Simulation summary

* Sr15Pd5O24 in C2: DFT-r2SCAN mean Bader charge (Sr) 1.58 e, mean Bader charge (Pd) 1.23 e, mean Bader charge (O) -1.24 e
* Y3Au4Sn2Si2 in Immm: DFT-r2SCAN mean Bader charge (Y) 1.73 e, mean Bader charge (Au) -1.15 e, mean Bader charge (Sn) 0.12 e, mean Bader charge (Si) -0.41 e
* Pd2InSb in P21/c: DFT-r2SCAN mean Bader charge (Pd) -0.50 e, mean Bader charge (In) 0.62 e, mean Bader charge (Sb) 0.38 e
* NbFe4Pt in F-43m: DFT-r2SCAN mean Bader charge (Nb) 1.25 e, mean Bader charge (Fe) -0.03 e, mean Bader charge (Pt) -1.15 e
* Ag2ZnSiTe4 in I-4: r2SCAN+rVV10 mean Bader charge (Ag) 0.15 e, mean Bader charge (Zn) 0.58 e, mean Bader charge (Si) 0.90 e, mean Bader charge (Te) -0.44 e
* BaCaSnSb2 in Cmc21: r2SCAN+rVV10 mean Bader charge (Ba) 1.31 e, mean Bader charge (Ca) 1.41 e, mean Bader charge (Sn) 0.02 e, mean Bader charge (Sb) -1.37 e
* ordered Mg0.625Zn0.375 in Cmmm: DFT-r2SCAN mean Bader charge (Mg) 1.39 e, mean Bader charge (Zn) -2.32 e
* Sr2RhAs in P21/m: r2SCAN+rVV10 mean Bader charge (Sr) 1.30 e, mean Bader charge (Rh) -1.26 e, mean Bader charge (As) -1.34 e
* K2PuOs3O12 in C2: DFT-r2SCAN mean Bader charge (K) 0.92 e, mean Bader charge (Pu) 2.56 e, mean Bader charge (Os) 2.57 e, mean Bader charge (O) -1.01 e
* Ba2PdAu3Sb4 in P-4m2: r2SCAN+rVV10 mean Bader charge (Ba) 1.33 e, mean Bader charge (Pd) -0.50 e, mean Bader charge (Au) -0.78 e, mean Bader charge (Sb) 0.04 e
* LaScIn2 in Fm-3m: DFT-r2SCAN mean Bader charge (La) 1.15 e, mean Bader charge (Sc) 1.34 e, mean Bader charge (In) -1.25 e
* Sr2MgPd2 in C2/m: DFT-r2SCAN mean Bader charge (Sr) 1.27 e, mean Bader charge (Mg) 1.31 e, mean Bader charge (Pd) -1.93 e
* Ta2Cu in I4/mmm: DFT-r2SCAN mean Bader charge (Ta) 0.36 e, mean Bader charge (Cu) -0.72 e
* MgAg3Zn8 in P3m1: DFT-r2SCAN mean Bader charge (Mg) 1.60 e, mean Bader charge (Ag) -0.22 e, mean Bader charge (Zn) -0.12 e
* SrCaRh2Zn in Imm2: DFT-r2SCAN mean Bader charge (Sr) 1.25 e, mean Bader charge (Ca) 1.32 e, mean Bader charge (Rh) -1.24 e, mean Bader charge (Zn) -0.09 e
* BaSrMgNbO6 in F-43m: DFT-r2SCAN mean Bader charge (Ba) 1.58 e, mean Bader charge (Sr) 1.65 e, mean Bader charge (Mg) 1.76 e, mean Bader charge (Nb) 2.84 e, mean Bader charge (O) -1.30 e